DFT results

When Mg₂PbSe₄ in I4̄2m, No. 121 is calculated with PET-OMat-S (machine-learned potential), the bulk modulus K is 20 GPa.
When K₃InBr₄ in I4/mmm, No. 139 ((001) in-plane biaxial strain of +3.6%) is calculated with PBEsol, the average volume per atom is 37.0 Å³ per atom.
We ran HSE06 on YSbSe in I4/mmm, No. 139 and found that its calculated Eg is 0.00 eV.
When Ba₃Sr₃B₂P₂O₆ in P6̄m2, No. 187 is calculated with LDA, the direction-averaged hole mass mh (harmonic mean) is 0.774 m₀ and the alloy formation enthalpy from the P63/mmc parent compounds Sr₃BPO₃ and Ba₃BPO₃ is 16.36 meV per atom.
We ran AM05 on B₃Al₂P₄As in R3m, No. 160 (remark: doubtful: it includes the strain energy of another functional's geometry) and found that its formation energy is -0.13 eV atom⁻¹.
We ran DD-RSH-CAM on Cu₆SnWSe₄S₄ in Imm2, No. 44 ((010) in-plane biaxial strain of +0.8%) and found that its calculated lowest direct band-gap energy E_dir is 1.833 eV.
We ran vdW-DF3-opt2 on MgZn₄SSe₄ in I4̄m2, No. 119 (+2% [001] uniaxial strain, lateral dimensions fixed) and found that its calculated lowest direct band-gap energy E_dir is 1.347 eV.
We ran r2SCAN on BaPtInSn₂ in Imm2, No. 44 and found that its ρ(300 K) is 33.1 μΩ-cm.
We ran SOGGA11 on Tl3TaS4 in I-43m and found that its minimum optical phonon frequency ω_min at the Γ point (imaginary modes negative) is -70.25 cm^-1.
When WMo3S6Te2 in P3m1 (+1.2% biaxial strain in the (0001) plane) is calculated with HSE06, the calculated Eg is 0.65 eV.
When ZrRhNiCu in Pmmm, No. 47 is calculated with LDA, the density of states N(E) averaged over approximately EF ± 0.2 eV is 0.293 states/eV per atom and the average band velocity magnitude at EF is 3.113 10⁵ m/s.
When ZrNbRu₂ in P4/mmm, No. 123 is calculated with PBEsol, the bulk modulus K is 224 GPa.